A surface Ru atom (bonded to 9 Ru, and to C of the adsorbate; 1.2 Å below the adsorbate-free surface's top heavy atom) beside intact adsorbed HfCp2Me2 on (2×2)-O_hcp/Ru(0001) at θ_O = 0.25 (surface coverage 0.99 nm⁻²) was studied in r2SCAN on r2SCAN+rVV10 geometries (remark: at best metastable, as a reacted form is lower), where its Bader charge on Ru in the ground state equals 0.12 e and its Bader charge on Ru in the core-hole state, including the charge of the hole equals -0.21 e.